{"formula": "RhSiTe", "sg": "P21/c", "case": "gap: own, wavelength: 2000, thickness: 500", "xc": "r2SCAN with independent particles and HSEsol's gap, at long wavelengths", "static refractive index in the independent-particle approximation": 4.21, "IPA birefringence Δn(0) in the static limit": 0.465}
{"formula": "W3Si4O8S6", "sg": "P-1", "xc": "r2SCAN+rVV10", "theoretical Eg [eV]": 1.71}
{"formula": "B3 BeTe", "xc": "r2SCAN meta-GGA", "ΔEf [eV/atom]": -0.47}
{"formula": "BiPbBaTlAsF₅", "sg": "R3m", "xc": "HSE06 hybrid DFT", "theoretical lowest direct bandgap [eV]": 0.97}
{"formula": "CoReSm", "sg": "Imma", "case": "(103) slab", "xc": "r2SCAN meta-GGA", "work function φ [eV]": 3.50}
{"formula": "Zr₃Si₄Se", "sg": "Pmmn", "case": "spin-orbit: if heavy", "xc": "r2SCAN meta-GGA", "r2SCAN square-wire resistivity ρ (w = 8 nm, T = 300 K, any SOC correction included) [μΩ-cm]": 46.8}
{"formula": "Lu4HfGeSiO12", "sg": "C2", "case": "temperature: 300", "xc": "Boltzmann equation in PET-MAD, on a structure that the potential relaxed and DFT didn't", "MLIP-BTE ⟨κ_lat⟩ at room temperature [W m-1 K-1]": 11.26, "MLIP-BTE lattice thermal conductivity κL in the best-conducting direction at room temperature [W m-1 K-1]": 12.77, "lattice contribution to the thermal conductivity at room temperature, minimized over direction (Boltzmann equation, ML interatomic potential) [W m-1 K-1]": 10.21, "κL anisotropy (max/min) at room temperature from the phonon BTE with an ML potential": 1.25, "isotopically pure mean κL at room temperature (MLIP, BTE) [W m-1 K-1]": 11.32, "avg. phonon linewidth/frequency (300 K, BTE, ML potential) [%]": 1.35}
{"formula": "PdCu₃Bi₂O₇", "sg": "P2/m", "case": "(101̄) slab", "xc": "r2SCAN meta-GGA", "remark": "perhaps lowered by a distortion", "surface energy [J m⁻²]": 0.67}
{"formula": "Na2CN2", "sg": "Pa-3", "xc": "r2SCAN meta-GGA", "volume per atom [Å³/atom]": 14.9}
{"formula": "RhBO₃", "sg": "R3̄c", "xc": "DD-r2SCANH with spin-orbit coupling", "theoretical Eg [eV]": 3.10}
{"formula": "InAu₂Ag₃", "sg": "P3̄m1", "xc": "r2SCAN, from the Fermi surface", "⟨ħω_p⟩ [eV]": 8.36}
{"formula": "Nb₄C₃S₂", "sg": "P3̄m1", "case": "spin-orbit: if heavy", "xc": "isotropic Eliashberg theory in r2SCAN", "isotropic Migdal–Eliashberg critical temperature [K]": 0.0}
{"formula": "V₂O₅", "sg": "C2/m", "xc": "derived from AMSET without the carriers' screening of phonons (r2SCAN's bands fitted to HSE06's, with spin-orbit coupling), and from the phonons' Boltzmann equation (r2SCAN+rVV10)", "maximum n-type thermoelectric figure of merit at 900 K (κL scaled from 300 K)": 0.070}
{"formula": "MgCuCsTe₃", "sg": "Cmcm", "xc": "r2SCAN meta-GGA", "ratio of the second-largest to the largest principal plasma energy": 0.14, "planar-surface αs [%]": 61, "−ε1/ε2 at 1550 nm": 3.36, "reflectance at 1550 nm [%]": 43, "difference in reflectivity between polarization directions at a wavelength of 1550 nm [points]": 84}
{"formula": "ordered Mg₀.₂₅Cd₀.₇₅Au", "sg": "Im3̄m", "xc": "r2SCAN meta-GGA", "r.m.s. velocity on the Fermi surface [10⁵ m/s]": 14.58}
{"formula": "Al₄ZnNi", "sg": "P4/mmm", "xc": "r2SCAN meta-GGA", "theoretical Eg [eV]": 0.00}
{"formula": "Be₃LiNOF₈", "sg": "R3", "xc": "HSE06+D3", "theoretical lowest direct bandgap [eV]": 4.81, "calculated density [g cm⁻³]": 1.64, "energy relative to the most stable decomposition products [meV/atom]": 37}
{"formula": "Mg₄CuO₅", "sg": "I4/m", "xc": "r2SCAN+U+rVV10", "volume per atom [Å³/atom]": 9.3}
{"formula": "SnPb₃Cs₄", "sg": "P4̄3n", "xc": "HSE06 hybrid DFT", "theoretical Eg [eV]": 1.24}
{"formula": "V₄Nb₂O₉", "sg": "P3c1", "xc": "r2SCAN+U with independent particles and r2SCAN+U's gap, at long wavelengths", "IPA birefringence Δn(0) in the static limit": 0.124, "static refractive index in the independent-particle approximation": 3.29}
{"formula": "La3BiThO4Te", "sg": "P4mm", "xc": "HSE06 hybrid DFT", "theoretical lowest direct bandgap [eV]": 0.79, "calculated density [g cm⁻³]": 7.85}
{"formula": "YTe₃", "sg": "I4₁/amd", "xc": "r2SCAN+rVV10", "calculated density [g cm⁻³]": 6.52, "energy relative to the most stable decomposition products [meV/atom]": -24, "cohesive energy Ec [eV/atom]": 4.05, "electronic density of states at the Fermi level N(EF) [per eV per atom]": 0.19}
{"formula": "ScHf3C4", "sg": "Pm-3m", "xc": "r2SCAN meta-GGA", "α²F-weighted log-average phonon energy from r2SCAN [meV]": 39.6, "twice the first moment of the Eliashberg function α²F(ω) in r2SCAN [meV²]": 638}
{"formula": "Sn₄IrNi₂", "sg": "R3̄m", "xc": "r2SCAN meta-GGA", "shear modulus G [GPa]": 53, "Young's modulus E [GPa]": 139}